Crystal & Case & Functional & Remark & Result \\
\hline
glassy Ta3N5 & reaction Ta-N + HF → Ta-F + H-N of one molecule with one Ta-N bond, at one 2.11 Å bond picked for a low transition state, with the attacked Ta bonded to 7 N, and the leaving N to 3 Ta at angles of 91° and 138° to the bond & r2SCAN on r2SCAN+rVV10 geometries & the same calculation in r2SCAN+rVV10 missed its lab check on reaction energies; a learned potential made the glass; other bonds change too; the search is unsure in glasses with a metal; the molecule splits at another bond first; the attacked bond doesn't fully break & energy of the product minus that of the free molecule plus the empty glass -0.70 eV \\
bare amorphous HfO2 & etch step *HfF3 + HF(g) → *HfF3-F + H (on 1 O) (HF splitting its H-F bond; once the site has reacted with 3 HF), 1.19 nm² cell & rev-vdW-DF2//r2SCAN+rVV10 & not checked against measurements; one patch of a glass that a learned potential made; other bonds change too; the product isn't quite the equation's & ΔE_rxn (separated reactants → product) -0.41 eV \\
reaction AlH2(Me-amd)* → AlH(Me-amd)* + H* on Ru(0001) & Me-amd: N,N'-dimethylacetamidinate & optB88-vdW//rev-vdW-DF2 & this method puts whole depositions too far uphill & ΔE_rxn (species adsorbed separately) -0.09 eV \\
hydroxylated (101) surface of α-cristobalite SiO2, 4.9 OH nm⁻², all single silanols & reaction La-O-H* + Hf(NMe2)4 → La-O-Hf(NMe2)3* + HNMe2 (next cycle's ligand exchange; following O-H* + LaCp3 → O-La(C5H5)2* + CpH and then O-La(C5H5)2* + H2O → O-La(C5H5)(OH)* + CpH and then O-La(C5H5)(OH)* + H2O → O-La(OH)2* + CpH; the grafted La is bonded to two O and two OH of the surface), 1.63 nm² cell & ωB97M-V//r2SCAN+rVV10 & not checked against measurements & overall reaction energy, from separated reactants to separated products -1.81 eV; pre-desorption reaction energy, from separated reactants to adsorbed products -3.06 eV; E_des of the gaseous product 1.24 eV \\
reaction MoO2(acac)2* → MoO2(CH3C(O)CC(CH3)O)(acac)* + H* on Mo(110) & acac: acetylacetonate & RPBE//rev-vdW-DF2 & this method puts whole depositions too far uphill; close to its periodic image, so may depend on the cell's size & ΔE_rxn (species adsorbed separately) 0.07 eV \\
reaction of adsorbed cyclo[CCCHCHCHCH] with adsorbed O to adsorbed cyclo[CCCCHCHCH] and OH on Ir(211) & - & r2SCAN+rVV10//rev-vdW-DF2 & not checked against measurements & ΔE_rxn (species adsorbed separately) 0.18 eV \\
the reaction MoO2* → MoO* + O* on Mo/Si-terminated tetragonal MoSi2(110) & - & optB88-vdW//rev-vdW-DF2 & this method puts whole depositions too far uphill & ΔE_rxn (species adsorbed separately) 0.90 eV \\
the reaction CH3C(O)2CHC(CH3)O* → acac* + O* on Rh(111) & acac: acetylacetonate & optB88-vdW//rev-vdW-DF2 & not checked against measurements & ΔE_rxn (species adsorbed separately) -0.87 eV \\
the reaction MoO2(NH3)Br2* → MoO2Br2* + NH3* on Mo/N-terminated β-Mo2N(001) & - & RPBE//rev-vdW-DF2 & this method puts whole depositions too far uphill; the program warned about an electronic state & ΔE_rxn (species adsorbed separately) -0.05 eV \\
reaction iPr-amd* + O* → CH3CH(CH2)NC(CH3)NCH(CH3)CH3* + OH* on Co(0001) & iPr-amd: N,N'-diisopropylacetamidinate & optB88-vdW//rev-vdW-DF2 & not checked against measurements & ΔE_rxn (species adsorbed separately) 0.30 eV \\
cyclo[C(CH2CH3)(SiCl)CHCHCHCH]* → cyclo[C(CH2CH3)(Si)CHCHCHCH]* + Cl* on Ni-terminated δ-Ni2Si(100) (axes b < a < c) & - & r2SCAN+rVV10//rev-vdW-DF2 & not checked against measurements & ΔE_rxn (species adsorbed separately) -0.70 eV \\
elementary step WO2F* + * → WOF* + O* on W(110) & - & r2SCAN+rVV10//rev-vdW-DF2 & this method puts whole depositions too far uphill & ΔE_rxn (species adsorbed separately) -0.75 eV \\
Si(100)-(2×1) with H-Si-Si-H surface dimers (one H per dimer atom) & reaction Si-H* + Mo(MeCp)(CO)2(NO) → Si-Mo(CO)2(NO)* + MeCpH (Mo(MeCp)(CO)2(NO) = dicarbonyl(methylcyclopentadienyl)(nitrosyl)molybdenum), 1.18 nm² cell & ωB97M-V//r2SCAN+rVV10 & not checked against measurements & ΔE_rxn (separated reactants → adsorbed products) 0.81 eV; energy of the separated products relative to the separated reactants 1.82 eV; product desorption energy 1.01 eV \\
the reaction P(CH3)2* → PCH3* + CH3* on Cu(111) & - & RPBE//rev-vdW-DF2 & not checked against measurements & ΔE_rxn (species adsorbed separately) 0.75 eV \\
otherwise clean Ge(001)-2×1 with in-plane strain ε∥ = −1.5% & reaction PH2* → PH* + H* (decomposition of an adsorbed fragment; the group's H moves to a surface Ge atom that is two bonds from its site, and its P atom bonds to a surface Ge atom that is two bonds from its site) at the two atoms of one dimer (Ge-PH2 and Ge-H), 2.48 nm² cell & HSE06-D3(BJ)//r2SCAN+rVV10 & not checked against measurements; a state with two lone dangling bonds may have a lower, spin-polarized form & energy of the products relative to the reactants 0.60 eV \\
otherwise H-covered Si(001)-2×1 with unrebonded SB steps & reaction Br* + H* → HBr(g) (recombinative desorption) at two neighbouring atoms of a step's edge (Ge-Br and Ge-H), 4.73 nm² cell & rev-vdW-DF2//r2SCAN+rVV10 & not checked against measurements; a state with two lone dangling bonds may have a lower, spin-polarized form; its electronic state is in doubt & energy change of reaction, final state = separated products 2.45 eV; E_des of the gaseous product 0.37 eV \\